DFT results

Formula; Symmetry; Method; Temperature coefficient of resistivity at 300 K [% per K]; Electrical resistivity at 77 K [μΩ cm]; Electrical resistivity ρ at 300 K of a 8 nm wire oriented along the most favourable of the three axes [μΩ cm]; Current-weighted electron mean free path at 300 K [nm]; τ_Drude (300 K) [fs]; κe (Wiedemann–Franz, 300 K) [W/(m K)]
TiBe; No. 221; DFT (r2SCAN); 0.41; 2.4; 58; 14; 36; 33
shandite-type Pd3Tl2S2; -; PBEsol + SOC; 0.35; 12; 99; 5.3; 11; 12
LaMg8Zn4; No. 139; DFT (r2SCAN); 0.36; 2.4; 16; 14; 17; 51
Ni2HfSb; No. 194; DFT (r2SCAN); 0.35; 8.3; 52; 4.4; 9.0; 15
SrPtAs; P63/mmc; DFT (r2SCAN); 0.34; 10; 41; 3.2; 4.4; 15
CaRhIn4; Pmma; DFT (r2SCAN); 0.35; 3.6; 31; 17; 20; 40
rhombohedral elemental phosphorus; -; DFT (r2SCAN); 0.39; 4.7; 84; 15; 12; 19
Hf4AlSnC2; No. 187; DFT (r2SCAN); 0.39; 2.5; 27; 11; 16; 42